DFT results

Compound & Case & Method & Remark & Result \\
\hline
CF₃ on Pt(111) & - & r2SCAN+rVV10//rev-vdW-DF2 & the same calculation in rev-vdW-DF2 missed its lab check & reaction energy to form it from the gases HF, CH₄ and H₂ 1.88 eV \\
AlH3F adsorbed on Ru(0001) & - & RPBE//rev-vdW-DF2 & the same calculation in rev-vdW-DF2 missed its lab check & formation energy (reference species: Al(s), HF(g), H₂(g)) -3.84 eV \\
C2H5 adsorbed on Si-terminated Mo5Si3(110) & - & r2SCAN+rVV10//rev-vdW-DF2 & the same calculation in rev-vdW-DF2 missed its lab check & formation energy (reference species: CH₄(g), H₂(g)) 0.81 eV \\
CH₂CCH on Co(0001) & - & rev-vdW-DF2 & this method missed its lab check & formation energy (reference species: CH₄(g), H₂(g)) 2.72 eV \\
F_i in a-Ga-Zn-O (Ga:Zn = 2:1) & fluoride site at q = -1, F–Zn bond lengths 1.97 and 2.01 Å, Fermi level at the CBM, referenced to ½F₂ & HISS & a learned potential made the glass; not checked against measurements; one site in one model & defect formation energy E^f[X^q] for q = -1 -4.46 eV \\
SiF₂CH₃/PtSi(011), Si-terminated, axes b < a < c & - & optB88-vdW//rev-vdW-DF2 & the same calculation in rev-vdW-DF2 missed its lab check & ΔE_f [CH₄(g)/SiH₄(g)/HF(g)/H₂(g) reference] -3.45 eV \\
N_O defect in a-In-Ga-Zn-O with a cation ratio of In:Ga:Zn = 1:4:1 & for E_F at the conduction band minimum and ½N₂ and ½O₂ reservoirs, at the oxygen site formerly bound to gallium at 1.83, 1.92 and 2.15 Å & HISS & a learned potential made the glass; not checked against measurements, and a related check on crystals missed; one site in one model & defect formation energy E^f[X^q] for q = -1 3.18 eV \\
SiN adspecies on the Al termination of Al₃Ta(110) & - & RPBE//rev-vdW-DF2 & the same calculation in rev-vdW-DF2 missed its lab check & reaction energy to form it from the gases NH₃, SiH₄ and H₂ 0.12 eV \\